formula & symmetry & case & method & remark & result \\
\hline
BaIrIn4 & Pmma, #51 & conduction-band electrons & r²SCAN with spin–orbit coupling & The undoped crystal's own electrons and holes change the coefficient by 10 μV/K or more up to 10²¹ per cm³ at 300 K, up to 10²¹ at 600 K and up to 10²¹ at 900 K, and the second set's often at heavier doping and lower temperature too. Those values, of which some even have their sign reversed, hang on the overlap, and on giving electrons and holes the same relaxation time. HSE06 gives these bands no gap & absolute Seebeck coefficient S(T = 300 K) at doping level N = 1e+18 cm⁻³ 7 μV K⁻¹; absolute Seebeck coefficient S(T = 300 K) at doping level N = 1e+19 cm⁻³ 7 μV K⁻¹; absolute Seebeck coefficient S(T = 300 K) at doping level N = 1e+20 cm⁻³ 8 μV K⁻¹; absolute Seebeck coefficient S(T = 300 K) at doping level N = 1e+21 cm⁻³ 9 μV K⁻¹ \\
ordered In0.5Ga0.5As0.5P0.5 & R3m, #160 & holes & HSE06 with spin–orbit coupling & - & (S²σ/τ)_max at T = 300 K 5.4 ×10¹⁰ W/(m K² s); (S²σ/τ)_max at T = 600 K 18 ×10¹⁰ W/(m K² s); (S²σ/τ)_max at T = 900 K 33 ×10¹⁰ W/(m K² s) \\
BiMn2O2(AsO4) & Pnma, #62 & - & r²SCAN+U & - & shortest As–O bond length 1.68 Å; shortest Mn–O bond length 2.09 Å; shortest Bi–O bond length 2.19 Å \\
B1 indium(III) nitride & - & 300 K & r2SCAN & - & frequency at 50% cumulative lattice thermal conductivity 73 cm^-1; frequency at 90% cumulative lattice thermal conductivity 214 cm^-1 \\
Rh3Zn2Sn & P-3m1, #164 & - & PBEsol with spin–orbit coupling & - & intrinsic resistivity at 300 K 4.8 uOhm cm \\
ErS2 & P4/nmm, #129 & conduction-band electrons & r²SCAN with spin–orbit coupling & The undoped crystal's own electrons and holes change the coefficient by 10 μV/K or more up to 10²¹ per cm³ at 300 K, up to 10²¹ at 600 K and up to 10²¹ at 900 K, and the second set's often at heavier doping and lower temperature too. Those values, of which some even have their sign reversed, hang on the overlap, and on giving electrons and holes the same relaxation time. r2SCAN can close a real gap & absolute Seebeck coefficient S(T = 300 K) at doping level N = 1e+18 cm⁻³ 1 μV K⁻¹; absolute Seebeck coefficient S(T = 300 K) at doping level N = 1e+19 cm⁻³ 1 μV K⁻¹; absolute Seebeck coefficient S(T = 300 K) at doping level N = 1e+20 cm⁻³ 0 μV K⁻¹; absolute Seebeck coefficient S(T = 300 K) at doping level N = 1e+21 cm⁻³ 1 μV K⁻¹ \\
Ba2BiTaO6 & C2/m & holes & HSE06 with spin–orbit coupling & - & (S²σ/τ)_max at T = 300 K 9.9 ×10¹⁰ W/(m K² s); (S²σ/τ)_max at T = 600 K 29 ×10¹⁰ W/(m K² s); (S²σ/τ)_max at T = 900 K 53 ×10¹⁰ W/(m K² s) \\
La2ScCrS6 & P21/c & - & r²SCAN and PBEsol+U & - & highest longitudinal-optic (LO) polar mode frequency 376 cm^-1 \\